## MoReTe4 (C2/m), +2.4% strain along [010], no Poisson relaxation
rev-vdW-DF2 results
calculated band gap Eg: 0.00 eV

## CuS (P42/mmc), +1% uniaxial strain along [110]
LDA results
calculated band gap Eg: 0.00 eV